Calculated properties

- MgPd2Al (space group Fm-3m): WC density of states within about 0.2 eV of the Fermi level 0.369 states/eV per atom